DFT results

Crystal	Symmetry	Functional	Result
cubic GaPdSc<sub>2</sub>	#225	DFT (r2SCAN)	atomic volume 18.4 Å³/atom
monoclinic HgAg<sub>2</sub>Cl<sub>2</sub>F<sub>2</sub>	#12	hybrid DFT (HSE06)	calculated bandgap energy 2.09 eV
tetragonal Zn<sub>2</sub>AgCa<sub>3</sub>	#123	DFT (r2SCAN)	bulk modulus 38 GPa
hexagonal AuZrMg	#189	DFT (r2SCAN)	reflectance (λ = 450 nm) 50 %; reflectance (λ = 550 nm) 56 %; reflectance (λ = 633 nm) 60 %; reflectance (λ = 650 nm) 61 %